Q: What does LDA give for Fe1 Ni1 Pd2 (P4/mmm) (+2% biaxial strain in the (001) plane)?
A: The electronic density of states near the Fermi level (within about 0.2 eV) is 0.897 states/eV per atom, the average vF is 2.662 10⁵ m/s, the spin polarization ratio near the Fermi energy is -66.65 %, the largest on-site spin moment is 3.031 Bohr magnetons, the E_MCA (positive: easy axis, negative: easy plane) is -0.073 meV/atom and the uniaxial magnetocrystalline anisotropy constant Ku (positive for easy axis) is -0.893 MJ/m³.

Task: estimate the HSE06+D3(BJ) result for Mn1 O4 Pt1 (C2/m).
Answer: magnetic moment per atom 0.5 μB/atom

Task: estimate the PET-OMat-S (machine-learned potential) result for B2 Ir3 U1 (P6/mmm) (+1.5% uniaxial strain along [0001]) (remark: without LO-TO splitting).
Answer: maximum zone-center phonon frequency (no LO-TO splitting) 647 cm^-1

Q: What does HSE06 give for ordered Mg₀.₃₇₅Hg₀.₁₂₅Zn₀.₅Se (P3m1)?
A: The atomic volume is 25 Å3/atom.